Compound, Space group, Case, Theory, Remark, Result
alpha-quartz SiO2, P3221, "Ga on Si's site next to Mg on Si's site, charge 0, spin 1/2, about C1 symmetry, nucleus: Mg with 4 O at 1.83 to 2.27 Å, part of the defect, 2.13 Å from the atom with the most spin", r2SCAN on HSE06 geometries, -, ²⁵Mg NQCC -24.3 MHz; Voronoi spin population of the atom -0.003 electrons
monoclinic hafnium(IV) oxide, P2_1/c, "(Sn_{Hf} + Mg_{Hf}) complex, charge -1, spin 1/2, about C1 symmetry, nucleus: Mg with 6 O at 2.01 to 2.25 Å, part of the defect, 2.17 Å from the atom with the most spin", HSE06 hybrid DFT, this charge is never the stable one, ²⁵Mg NQCC 4.95 MHz; η_EFG 0.10; Voronoi spin population of the atom -0.004 electrons; N_s↑ − N_s↓ in the atom's PAW sphere -0.001 electrons; PAW-sphere p spin population of the atom -0.001 electrons
beta-gallium sesquioxide, -, "(Mg_{Ga} + Fe_{Ga}) complex, charge -1, spin 5/2, on the Ga site with 6 O at a mean 2.00 Å and the Ga site with 6 O at a mean 2.00 Å, about C1 symmetry, nucleus: Mg with 6 O at 2.00 to 2.14 Å, part of the defect, 3.01 Å from the atom with the most spin", PBEsol on HSE06 geometries, -, ²⁵Mg NQCC 3.89 MHz; Voronoi spin population of the atom 0.004 electrons
rock-salt magnesium monoxide, -, "Rh_{Mg}, charge 0, spin 1/2, about D4h symmetry, nucleus: Mg with 6 O at 1.98 to 2.12 Å, 4.26 Å from the atom with the most spin, mean of 2 alike", DD-PBE0 on HSE06 geometries, -, ²⁵Mg NQCC -6.72 MHz; Voronoi spin population of the atom 0.007 electrons
rutile TiO2, P42/mnm, "Mg on Ti's site next to Mg on Ti's site, charge -1, spin 1/2, about C1 symmetry, nucleus: Mg with 6 O at 1.90 to 2.07 Å, part of the defect, 2.07 Å from the atom with the most spin", HSE06 hybrid DFT, "this charge is never the stable one; the sign means little, as η is near 1", ²⁵Mg NQCC 4.07 MHz; η_EFG 0.98
zinc-blende gallium monophosphide, F-43m, "(O_{P} + Mg_{Ga}) complex, charge -1, spin 1/2, about Cs symmetry, nucleus: Mg with 1 O at 2.00 Å and 3 P at 2.53 to 2.54 Å, part of the defect, 3.41 Å from the atom with the most spin", r2SCAN on HSE06 geometries, -, ²⁵Mg NQCC -9.59 MHz; Voronoi spin population of the atom 0.034 electrons
tetragonal strontium titanium trioxide, -, "(Va_{O} + Mg_{Ti}) complex, charge +1, spin 1/2, on the O site with 4 Sr and 2 Ti at a mean 2.49 Å, about C1 symmetry, nucleus: Mg with 5 O at 1.94 to 2.01 Å, part of the defect, 4.21 Å from the atom with the most spin", HSE06 hybrid DFT, this charge is never the stable one; some of the distortion may be the host's own, ²⁵Mg NQCC 9.87 MHz; η_EFG 0.06; Voronoi spin population of the atom 0.000 electrons
wurtzite aluminium nitride, -, "(Mg_{Al} + Be_{Al}) complex, charge -1, spin 1/2, about Cs symmetry, nucleus: Mg with 4 N at 1.98 to 2.20 Å, part of the defect, 2.2 Å from the atom with the most spin", r2SCAN on HSE06 geometries, -, ²⁵Mg NQCC 18.3 MHz; Voronoi spin population of the atom 0.031 electrons
C, Fd-3m, "Ge on C's site next to Mg on C's site, charge +1, spin 1/2, about Cs symmetry, nucleus: Mg with 9 C at 1.83 to 2.12 Å and 1 Ge at 2.25 Å, part of the defect, 1.86 Å from the atom with the most spin", r2SCAN on HSE06 geometries, -, ²⁵Mg NQCC -11.1 MHz; Voronoi spin population of the atom 0.026 electrons